With r²SCAN+rVV10, we obtain for a loss peak (mostly the O-H stretch of OH bonded to Si) in the infrared difference spectrum (after less before, reacting groups only, field normal to the surface, 20 cm-1 line width) of the step O-H* + SiMe3Cl → O-SiMe3* + HCl on amorphous SiO$_2$ with 4.1 OH/nm² (simulation cell of 1.5 nm²) (remark: such values missed their lab check in r2SCAN+rVV10; one small patch, and a learned potential made the glass; the product may have lower forms) an ω$_{harm}$ of 3849 cm-1.